According to BEEF-vdW, CCl3F3Ge (space group C2/m, No. 12) (lattice fixed to that of CCl3F3Si) (remark: doubtful) has an effective mass of electrons of 2.36 m0.

According to GLLB-SC, Sr2SiGeH12 (space group R-3m, No. 166) has an effective mass of electrons of 0.35 m0.

At the BEEF-vdW level, Ba4CuAuBi2 (space group P4/mmm, No. 123) shows an effective mass of electrons of 0.15 m0.

According to LDA, Al2H2FBr3 (space group P3m1, No. 156) (remark: doubtful) has an effective mass of electrons of 0.65 m0.

At the SCC-DFTB+LJ (tight binding) level, C24H16S2 (space group P21/c, No. 14) (remark: doubtful) shows an effective mass of electrons of 6.66 m0.

At the r2SCAN+D3(BJ) level, CO2 (space group Pbcn, No. 60) (pressurized to 1.5 GPa) shows an effective mass of electrons of 0.73 m0.

According to PBEsol, C4H7BrINS2 (space group Cc) has an effective mass of electrons of 4.31 m0.

At the BLYP+D3 level, KClF6 (space group R-3m, No. 166) (under biaxial strain of +1.6% in the (11-20) plane, other dimensions fixed) (remark: doubtful) shows an effective mass of electrons of 1.58 m0.

According to rVV10, C5H5Cl3Zr (space group P21/m, No. 11) (pressurized to 1.5 GPa) has an effective mass of electrons of 1.76 m0.

According to HSE06+D3, rhombohedral MoS2 (shear strain of +3% between the [1-100] and [0001] directions) (remark: doubtful) has an effective mass of electrons of 0.60 m0. Experiment gives MoS2 (P63/mmc) an electron mass of 0.85 m_e (approximate, electron-doped surface layer, density of order 1e13 cm-2, ARPES).

At the r2SCAN level, Sr3Bi2 (space group R-3c, No. 167) shows an effective mass of electrons of 0.15 m0.

According to SCAN, SrSnHf2O6 (space group R3, No. 146) (remark: doubtful) has an effective mass of electrons of 1.33 m0.

At the SCAN+rVV10 level, Al3N2P (space group Cmc21, No. 36) shows an effective mass of electrons of 0.39 m0.

According to LAK, Rb2SrSn2Te4 (space group C2/m, No. 12) has an effective mass of electrons of 0.26 m0.

At the r2SCAN level, Tl2Se5 (space group C2/m, No. 12) shows an effective mass of electrons of 0.18 m0.

According to r2SCAN, Sn3GeO8 (space group Pmmm) (-0.5% biaxial strain in the (010) plane) has an effective mass of electrons of 0.22 m0.

At the HLE17 level, BaCdNH (space group P63mc, No. 186) shows an effective mass of electrons of 0.31 m0.

According to r2SCAN, Cs2SiS3 (space group C2/m, No. 12) (ε_[100] = +3%, uniaxial) has an effective mass of electrons of 1.36 m0.

According to PBEsol, Cu4ZnCdSi2S4Se4 (space group P1, No. 1) (ε_[010] = -1%, uniaxial) has an effective mass of electrons of 0.13 m0.

According to PBEsol, CaMgAg4Si2S8 (space group Amm2) has an effective mass of electrons of 0.24 m0.

At the PBEsol level, Sr5N2Se2 (space group C2/m, No. 12) (pressurized to 2 GPa) shows an effective mass of electrons of 0.24 m0.

At the SOGGA11 level, delafossite CuGaO2 (space group R-3m) shows an effective mass of electrons of 0.51 m0.

At the SOGGA level, K4InBrCl4 (space group Cm, No. 8) ((001)-plane biaxial strain: +2.4%) (remark: doubtful) shows an effective mass of electrons of 0.68 m0.

According to rSCAN, CsAu2Br3 (space group Cmcm, No. 63) has an effective mass of electrons of 0.41 m0.